Calculations on a nitrogen-on-antimony substitution in ordered AlSb₀.₅As₀.₅ [P4̄m2] (atomically ordered alloy) with DD-RSH-CAM yield a minimum N–Al interatomic distance in charge state 0 of 2.02 angstrom and an off-center displacement of N (charge state 0) of 0.01 angstrom.